Computed values

With LDA (VWN), we obtain for LaNb₂Ru₃ (P4/mmm, no. 123) (biaxially strained by +2.4% in the (100) plane) a density of states within about 0.2 eV of the Fermi level of 0.717 states/eV per atom.
With r2SCAN+SOC, we obtain for Ta4N3 (I4/mmm) (+2.4% uniaxial strain along [001]) a calculated band gap of 0.00 eV.
With vdW-DF3-opt1, we obtain for A15 Nb₃Te a volume of 18.1 Å³ per atom.
Calculations on Na2LaBiS4 (P2/m) (+1.5% uniaxial strain along [100], other dimensions held) with DFT-HSE06 yield a calculated band gap of 2.59 eV.
With DFT-PBEsol, we obtain for AgAu₅ (P-62m, no. 189) (+0.75% [0001]/[11-20] shear strain) a lowest optical phonon at the zone centre (negative if imaginary) of 47.76 cm⁻¹.
Calculations on MoNb₂Rh (Fm-3m, no. 225) with PET-OMAD-S (machine-learned potential) yield a volume of 16.0 Å³ per atom.
Calculations on cubic zinc monoselenide (+1.12% [110]/[001] shear strain) with PET-OMat-S (machine-learned potential) yield an energy relative to the unstrained cell of 0.367 meV/atom and a shear stress of 0.435 GPa.
With DFT-r2SCAN, we obtain for B₄Ni₃W (Cm, no. 8) a mean distance from W to its 7 nearest neighbours of 2.223 Å and a mean distance from Ni to its 7 nearest neighbours of 2.218 Å.
With PET-OMAD-S+D3(BJ) (machine-learned potential), we obtain for Mg₂P₂Sr (P-3m1, no. 164) a mean lattice thermal conductivity at 300 K of 7.923 W/(m K), a lattice thermal conductivity across the c axis at 300 K of 8.357 W/(m K), a lattice thermal conductivity along the c axis at 300 K of 7.054 W/(m K) and a mean lattice thermal conductivity at 300 K with a single isotope of each element of 8.024 W/(m K).
Calculations on CsCl-type CoFe (biaxially strained by +1.2% in the (110) plane) with DFT-PBEsol yield a net moment of 2.25 μB per atom. When unstrained CoFe (Pm-3m) is measured, the saturation moment per atom is 2.42 μB (ordered alloy).
With DFT-PBEsol, we obtain for Ir₂Nb₃Zr₃ (R32, no. 155) (constrained to the Ti₃Nb₃Ir₂ lattice) a resistivity at 300 K of 25.4 μΩ cm.
With r2SCAN+SOC, we obtain for HfN₃NbZr (P-6m2, no. 187) an energy of formation of -1.65 eV per atom.